Simulation summary

Formula; Symmetry; Case; Theory; Magnetic moment per atom [μB per atom]
CrNbN2; P4/mmm; -; r²SCAN; 0.62
MnNi2B2O6; Pnnm; -; r²SCAN; 0.00
tetragonal Fe3Pt2Pd3; P-4m2, no. 115; keeping the Fe3Pt2Ni3 lattice; LDA; 1.19
rhombohedral CuAuReCl6; R3, no. 146; -; LDA; 0.33